Calculated properties

At the rVV10 level, Ag2Ga2S3Se (R3m) shows a DOS near E_F (about ±0.2 eV) of 0.431 states/eV per atom.